Calculated properties

r2SCAN+rVV10 predicts that BaPbSn2Cl8 (No. 2) has a mean Bader charge (Ba) of 1.63 e, a mean Bader charge (Pb) of 1.36 e, a mean Bader charge (Sn) of 1.34 e and a mean Bader charge (Cl) of -0.71 e.

r2SCAN predicts that K2TaPN4 (No. 82) has an electrons per atom (filled shells, K 3p) of 6.0, a band centre from the valence band top (filled shells, K 3p) of -13.96 eV, an electrons per atom (filled shells, Ta 5d) of 3.0, a band centre from the valence band top (filled shells, Ta 5d) of -3.89 eV, an electrons per atom (filled shells, P 3p) of 1.1 and a band centre from the valence band top (filled shells, P 3p) of -5.64 eV.

r2SCAN gives V2Cr3Si3 (Ibam) a nearest neighbours (Cr–Cr) of 2.34 Å, a nearest neighbours (Si–Si) of 2.34 Å, a nearest neighbours (V–Si) of 2.46 Å and a nearest neighbours (Cr–Si) of 2.47 Å.

r2SCAN+rVV10 predicts that Ba6Au2I3Br (No. 12) has a nearest neighbours (Ba–Au) of 3.23 Å, a nearest neighbours (Ba–Br) of 3.37 Å and a nearest neighbours (Ba–I) of 3.57 Å.

r2SCAN predicts that Tl3Ga9O2S13 (No. 174) has a field gradient Vzz (O) of -10.5 ×10²¹ V/m², a field gradient's asymmetry (O) of 0.00, a quadrupole coupling size (O) of 6.48 MHz and a highest NQR line (O) of 1.94 MHz.

r2SCAN gives Hf5N4 (No. 166) a volume of 12.9 Å³ per atom.

r2SCAN gives Ni5Zn (No. 65) a log moment slope with log volume of 1.19 and a hydrostatic bulk modulus of 199 GPa.

r2SCAN gives Mg5Ga5Sn (No. 187) an electrons per atom (filled shells, Ga 4s) of 1.2, a band centre from the Fermi level (filled shells, Ga 4s) of -6.27 eV, an electrons per atom (filled shells, Ga 4p) of 2.6, a band centre from the Fermi level (filled shells, Ga 4p) of -3.84 eV, an electrons per atom (filled shells, Sn 5s) of 1.8 and a band centre from the Fermi level (filled shells, Sn 5s) of -7.24 eV.

r2SCAN+rVV10 predicts that Rb12O5F2 (No. 12) has a field gradient Vzz (F) of 0.81 ×10²¹ V/m² and a field gradient's asymmetry (F) of 0.28.

r2SCAN gives Li2AlRhO4 (No. 12) an energy above hull of 7 meV/atom, a cohesive energy of 5.13 eV/atom and a density of 4.95 g/cm³.

r2SCAN+rVV10 gives C16H19NO3S (No. 4) a field gradient Vzz (N) of -11.4 ×10²¹ V/m², a field gradient's asymmetry (N) of 0.08, a quadrupole coupling size (N) of 5.64 MHz, a highest NQR line (N) of 4.34 MHz, a field gradient Vzz (S) of 3.61 ×10²¹ V/m² and a field gradient's asymmetry (S) of 0.11.

r2SCAN predicts that AgMg3Se4 (No. 221) has a states at the Fermi level of 0.16 per eV per atom.